compound & space group & case & functional & remark & result & expt. \\
\hline
rhombohedral Fe$_6$Co & No. 166 & (0001) surface, 17.0 Å thick film & DFT (PBEsol) & - & average nearest-neighbor distance 2.378 Å; film thickness measured between the outermost atomic centers 15.89 Å; shortest interatomic distance 2.305 Å & - \\
cubic ordered Rb$_{0.5}$K$_{0.5}$Cl & No. 225 & $\mathrm{Ba_{Rb}}$ center, 1/8 substitution & DFT (PBEsol) & - & calculated maximum gap around the Fermi energy 4.725 eV; calculated gap between the highest occupied and lowest unoccupied levels 0.000 eV & - \\
tetragonal Zn$_3$P$_2$ & - & $\mathrm{Bi_{Zn}}$ center (site 3 of 3), 1/24 substitution & hybrid DFT (HSE06) & - & calculated gap between the highest occupied and lowest unoccupied levels 0.000 eV & - \\
tetragonal Mg$_4$Au$_3$Ga & No. 123 & (110) surface, 9.3 Å thick film & DFT (PBEsol) & - & work function 3.96 eV & - \\
tetragonal NbNi$_2$ & No. 139 & - & MACE-MPA-0 (machine-learned potential) & - & bulk modulus 187 GPa & - \\
CoAl & P3m1 & (11-20) surface, 4.0 Å film & DFT (PBEsol) & - & electronic DOS in a window of about ±0.2 eV centered on the Fermi energy 1.081 states/eV per atom; degree of spin polarisation around E$_F$ -51.82 %; largest local magnetic moment (spin contribution) 1.629 Bohr magnetons & - \\
orthorhombic ordered Hf$_{0.5}$Zr$_{0.375}$Ti$_{0.125}$ & No. 31 & - & HSE12 & - & electronic DOS in a window of about ±0.4 eV centered on the Fermi energy 0.555 states/eV per atom & - \\
rhombohedral SrCo$_4$O$_8$ & No. 166 & $\mathrm{Co_{i}}$[0] center, 26-atom host supercell & BEEF-vdW & - & electronic DOS in a window of about ±0.4 eV centered on the Fermi energy 0.651 states/eV per atom; degree of spin polarisation around E$_F$ -37.31 %; net spin magnetization integrated over the cell 4.989 Bohr magnetons; largest local magnetic moment (spin contribution) 2.313 Bohr magnetons & - \\
tetragonal Zn$_3$Se$_2$Te & No. 119 & - & DFT (PBEsol) & - & frequency of the lowest Γ-point optical mode (negative values denote imaginary frequencies) 54.60 cm-1 & - \\
orthorhombic SrLaAgSTe$_2$ & No. 63 & - & PET-MAD-S 1.6+D3(BJ) (machine-learned potential) & - & formation energy -1.67 eV/atom & - \\
Au3Cu & Pm-3m & (311) surface, 7.2 Å film & hybrid DFT (HSE06) & - & work function 4.83 eV & - \\
TaWSe2Te2 & P3m1 & neutral Ta vacancy (next to 3 Se and 3 Te), 36-atom cell & SCAN+rVV10 & - & electronic DOS in a window of about ±0.4 eV centered on the Fermi energy 0.341 states/eV per atom & - \\
monoclinic Y$_3$Ag$_2$Si$_4$ & No. 12 & $\mathrm{Sb_{Si}}$ center (next to 2 Ag and 1 Si), 1/12 substitution & DFT (LDA) & - & electronic DOS in a window of about ±0.4 eV centered on the Fermi energy 0.379 states/eV per atom & - \\
monoclinic ordered Mg$_{0.25}$Cd$_{0.25}$Zn$_{0.5}$O & No. 10 & $\mathrm{Cd_{Mg}}$[0] center, vs. pure elements, 32 atoms/cell & r2SCAN-L & doubtful: it includes the strain energy of another functional's geometry & formation energy E$_f$ 3.30 eV & - \\
monoclinic SrN & No. 12 & (001) surface, 6.6 Å thick film & optB88-vdW & - & work function 1.92 eV & - \\
rhombohedral Sc$_2$SbTe & No. 166 & (11$\bar{2}$0) surface, 8.2 Å thick film & r2SCAN+SOC & doubtful: it includes the strain energy of another functional's geometry & surface energy γ 0.91 J/m² & - \\
orthorhombic Mg$_2$Rh$_3$In & No. 65 & - & PET-OMat-S (machine-learned potential) & - & mean atomic volume 15.8 Å^3/atom & - \\
orthorhombic ordered In$_{0.25}$Ga$_{0.75}$As$_{0.125}$P$_{0.125}$Sb$_{0.75}$ & No. 44 & - & hybrid DFT (HSE06) & - & calculated bandgap 0.58 eV & - \\
tetragonal InGa$_6$As$_7$ & No. 119 & $\mathrm{In_{Ga}}$[0] center (site 3 of 3), vs. pure elements, 28 atoms/cell & PET-OMat-S+D3(BJ) (machine-learned potential) & - & formation energy E$_f$ 0.38 eV & - \\
Zr12C6AsP2Se3 & P-62m & - & DFT (LDA) & doubtful: it includes the strain energy of another functional's geometry & formation energy referenced to the P$\bar{6}$m2 phases of Zr$_4$C$_2$PSe and Zr$_4$C$_2$AsSe 3.045 meV/atom & - \\
CsCaMnCl6 & C2 & I substituting for Cl (site 1 of 3), 1 in 18 & PBEsol+DMFT & - & largest screened d-shell local moment in the paramagnetic phase 4.197 Bohr magnetons; largest instantaneous d-electron local moment 4.282 Bohr magnetons & - \\
Sc3N2 & P-3m1 & C substituting for N, 1 in 14 & DFT (PBEsol) & - & electronic DOS in a window of about ±0.4 eV centered on the Fermi energy 0.358 states/eV per atom & - \\
tetragonal HfPd$_4$Au$_4$ & No. 139 & (100) surface, 8.6 Å thick film & DFT (r2SCAN) & - & average nearest-neighbor distance 2.774 Å; film thickness measured between the outermost atomic centers 7.110 Å; shortest interatomic distance 2.742 Å & - \\
BaLa2RuO6 & R-3 & Eu substituting for La, 1 in 8 & HISS & - & calculated maximum gap around the Fermi energy 2.947 eV; calculated gap between the highest occupied and lowest unoccupied levels 2.947 eV; net spin magnetization integrated over the cell 14 Bohr magnetons; largest local magnetic moment (spin contribution) 5.961 Bohr magnetons & - \\
hexagonal ZrNbAlC & No. 187 & (11$\bar{2}$0) surface, 6.3 Å thick film & SOGGA & doubtful: it includes the strain energy of another functional's geometry & surface energy γ 2.54 J/m² & - \\
tetragonal Ba$_4$Bi$_2$O & No. 107 & (100) surface, 5.2 Å thick film & DFT (r2SCAN) & - & surface energy γ 0.44 J/m² & - \\
monoclinic Ta$_2$Nb$_9$ & No. 12 & $\mathrm{V_{Nb}}$[0] center (site 3 of 5), 33-atom cell, Nb-rich growth conditions & rev-vdW-DF2 & doubtful: it includes the strain energy of another functional's geometry & formation energy E$_f$ 3.05 eV & - \\
tetragonal BeOsSi & No. 107 & - & SG4 & - & formation energy -0.58 eV/atom & - \\
monoclinic Zn$_3$Al$_2$Zr$_3$N$_8$ & No. 8 & $\mathrm{P_{N}}$ center (site 5 of 6), 1/16 substitution & MN12-SX & - & calculated maximum gap around the Fermi energy 2.040 eV; calculated gap between the highest occupied and lowest unoccupied levels 2.040 eV & - \\
trigonal Ga$_3$BN$_3$P & No. 156 & - & r2SCAN+D4 & - & calculated maximum gap around the Fermi energy 0.749 eV; calculated gap between the highest occupied and lowest unoccupied levels 0.749 eV & - \\
orthorhombic SrCa$_2$Te$_3$ & No. 71 & - & PET-OMat-S+D3(BJ) (machine-learned potential) & - & bulk modulus 40 GPa & - \\
L12 AuCu3 & Pm-3m & - & DFT (PBEsol) & - & unit-cell parameter a 3.715 Å & a = 3.748 Å (L1_2, 298 K) \\